Simulation summary

Within r2SCAN-D4//ωB97X-D3(BJ), the gas-phase reaction e + ZrClBr₂ → ZrBr₂ + Cl⁺ + 2e (remark: not checked against measurements) is found to have a minimum energy thermochemically required for the reaction at 0 K of 18.29 eV.
Within transition-state theory on r2SCAN+rVV10, the reaction [C6H13S]* + MoCl5 → Cl* + [C6H13S]MoCl4 at a full inhibitor layer of hexanethiol (bound by HexSH → C6H13S* + ½ H2; 5.6 per nm²) on clean TiN(100) surface (supercell area 1.78 nm², p_gas = 10 Pa) (remark: not checked against measurements; a higher saddle may lie on the way; from a constrained structure, not a true saddle; the adsorbed precursor is ionized, so this holds only at about one per cell; with estimated vibrations) is found to have a lg(r_net / s⁻¹) per site, competing pathways excluded, T = 250 °C of -15.2, a lg(r_net / s⁻¹) per site, competing pathways excluded, T = 400 °C of -12.2 and a lg(r_net / s⁻¹) per site, competing pathways excluded, T = 550 °C of -10.3.